Calculated properties

Q: What does r2SCAN+rVV10 give for Li4N6Si2Sr3 (C2/m)?
A: The E_f is -1.05 eV/atom.

Q: What does rev-vdW-DF2 give for BrCl2Zr (Amm2)?
A: The E_f is -1.76 eV/atom.

Q: What does r2SCAN meta-GGA give for GeHg2S4 (P-42m)?
A: The E_f is -0.28 eV/atom.

Q: What does r2SCAN meta-GGA give for As3LiSi6 (Cmc21)?
A: The E_f is -0.15 eV/atom.

Task: estimate the r2SCAN meta-GGA result for the La-Th-In compound La2ThIn (P4/mmm).
Answer: E_f -0.29 eV/atom

Task: estimate the HSE06 hybrid DFT result for radium copper scandium oxide (Ra2CuScO4) (P4/mmm).
Answer: E_f -2.55 eV/atom

Q: What does DFT (PBEsol) give for PbMo2O6 (Fm-3m)?
A: The E_f is -1.86 eV/atom.

Q: What does DFT (PBEsol) give for the Zr-Zn compound Zr2Zn (I4/mmm)?
A: The E_f is -0.18 eV/atom.

Task: estimate the r2SCAN meta-GGA result for sodium hafnium fluoride (NaHfF5) (R-3).
Answer: E_f -3.82 eV/atom

Q: What does r2SCAN+rVV10 give for NaCl-type zirconium monoarsenide?
A: The E_f is -1.29 eV/atom.

Q: What does r2SCAN meta-GGA give for SSeSnTa (P3m1)?
A: The E_f is -0.81 eV/atom.

Task: estimate the r2SCAN meta-GGA result for barium niobium vanadium oxide (BaNbVO6) (Pc).
Answer: E_f -2.95 eV/atom